DFT results

Within DFT (r2SCAN), AlCrV in I4mm, no. 107 is found to have a shear modulus of 103 GPa, an elastic modulus of 241 GPa, a Poisson ratio of 0.17, a crystal density of 5.14 g/cm3, a modulus of hydrostatic compression of 120 GPa and an A^U of 0.23. Within r²SCAN+rVV10 shifted to the HSE06 gap, C15H17NO2 in P-1 is found to have a RI at 589 nm (46° from the c axis) of 1.70, a refractive index at 589 nm in a direction 29° from the a axis of 1.77 and a real part of the refractive index at 589 nm with the electric field 35° off the b axis of 1.98. Within r²SCAN+rVV10, MnRa2As2 in Ibam, no. 72 is found to have a volume per atom of 32.6 Å^3/atom. IrAg3Cl8 in C222, no. 21 was studied in r²SCAN+rVV10, where its silver 4d occupation number per atom equals 9.7, its centroid of the occupied Ag 4d PDOS (E_F = 0) equals -2.83 eV, its iridium 5d occupation number per atom equals 7.3, its centroid of the occupied Ir 5d PDOS (E_F = 0) equals -2.86 eV, its chlorine 3p occupation number per atom equals 5.4 and its centroid of the occupied Cl 3p PDOS (E_F = 0) equals -3.14 eV. GdSiBO5 in P31, no. 144 was studied in DFT (r2SCAN), where its energy above the hull (EAH) equals 1 meV/atom, its E_coh equals 6.84 eV atom⁻¹ and its crystal density equals 5.34 g/cm3. Within DFT (r2SCAN), Mn4V5Ti in P4/mmm, no. 123 is found to have an optical absorption per unit volume of a small spherical particle in water between 400 and 700 nm of 9.8 μm²/μm³ and an optical absorption per unit volume of a small spherical particle in water between 700 and 1350 nm of 5.9 μm²/μm³. In2Pt4Y3 in C2/m, no. 12 was studied in DFT (r2SCAN), where its real part of the dielectric constant at a wavelength of 633 nm equals -4.4 and its imaginary permittivity ε″ at 633 nm equals 12. V4W3Cr2 in C2/m was studied in DFT (r2SCAN), where its mean Bader effective charge Q_B of V equals 0.62 e, its mean Bader effective charge Q_B of W equals -0.78 e and its mean Bader effective charge Q_B of Cr equals -0.07 e. Within DFT (r2SCAN), AgPt2Ca4 in R-3m, no. 166 is found to have a heat of formation of -0.72 eV atom⁻¹. Within r²SCAN+U, Cr2Y2O7 in I41/a, no. 88 is found to have a T_C of 189 K, a magnetic transition temperature (MFA) of 268 K, a Weiss constant θ of 268 K, a total magnon bandwidth W_mag of 96 meV, a spin stiffness D of 171 meV Å² and a magnetic exchange stiffness (A_ex) of 2.2 pJ/m. Cu2UBa2As4 in C2/m, no. 12 was studied in r²SCAN+rVV10, where its barium 5p occupation number per atom equals 6.0, its centroid of the occupied Ba 5p PDOS (E_F = 0) equals -13.30 eV, its uranium 6d occupation number per atom equals 2.8, its uranium 5f occupation number per atom equals 2.9, its centroid of the occupied U 5f PDOS (E_F = 0) equals -0.65 eV and its copper 3d occupation number per atom equals 9.7. WCoSrO6 in C2, no. 5 was studied in r²SCAN+U, where its Neel temperature equals 4.6 K, its magnetic transition temperature (MFA) equals 8.5 K, its Weiss constant θ equals 4.3 K, its total magnon bandwidth W_mag equals 7.7 meV, its maximum magnon velocity equals 1.5 km s⁻¹ and its minimum magnon velocity v_min equals 0.39 km s⁻¹. Hg2CsF5 in Immm, no. 71 was studied in r²SCAN shifted to the HSE06 gap, where its direct absorption edge (α = 1 μm⁻¹) equals 4.07 eV, its calculated energy difference ΔE (absorption onset minus band gap) equals 0.82 eV, its direct absorption edge (α = 10 μm⁻¹) equals 4.93 eV, its direct optical absorption coefficient α at λ = 589 nm equals 0.00 per μm and its ideal solar cell efficiency for a 0.5 μm thick absorber with direct absorption only equals 0.0 %. Within DFT (r2SCAN), InAu14Pd in Amm2, no. 38 is found to have a plasma frequency of 6.00 eV, an rms Fermi velocity ⟨v_F²⟩^(1/2) of 9.12 ×10⁵ m/s, an electrical resistivity times electron MFP of 13.6 ×10⁻¹⁶ Ω m², a lowest free-carrier plasma energy of 5.74 eV, an ω_p,max of 6.27 eV and a ρ_0λ along the best axis of 12.7 ×10⁻¹⁶ Ω m². Fe3Pt7 in C2/m was studied in DFT (r2SCAN) (remark: metallic, and in good metals electrons carry most of the heat), where its B/G equals 3.17, its longitudinal sound velocity equals 4.36 km s⁻¹, its shear sound velocity equals 2.06 km s⁻¹, its Debye sound velocity v_D equals 2.31 km s⁻¹, its θ_D equals 282 K and its minimum lattice thermal conductivity κ_min equals 0.79 W m⁻¹ K⁻¹. Within DFT (r2SCAN), PdMgLa in Pmma, no. 51 is found to have an imaginary part of the interband dielectric function at 3 eV of 8.8 and an imaginary part of the interband dielectric function at 5 eV of 5.7.